RPBE run on Ti self-diffusion along the (10-11)[1-210] STGB in hcp Ti (remark: the same calculation in r2SCAN missed its lab check) finished: self-interstitial formation energy E_f^SIA of Ti = 1.94 eV